Simulation summary

HSE06@PBE gives a sheet of ZrSSe an ionization energy of 6.4 eV.